Simulation summary

We ran DFT-PBEsol on PdIn6 (P4/mmm) and found that its DOS near EF (about ±0.4 eV) is 0.455 states/eV per atom.